{"formula": "amorphous InGaZnO4 (a-InGaZnO4)", "case": "O atom (bonded to 1 In, 1 Ga and 1 Zn; 3.80 Å from the defect) at interstitial H (charge +1; as a hydroxyl; nearest metals In at 2.6 Å, Ga at 2.7 Å, Zn at 2.7 Å, Zn at 2.8 Å and Ga at 3.0 Å)", "xc": "HSE06 on r2SCAN geometries", "remark": "such values missed their lab check; a learned potential made the glass", "¹⁷O quadrupole coupling C_Q (eQV_zz/h) [MHz]": 4.91}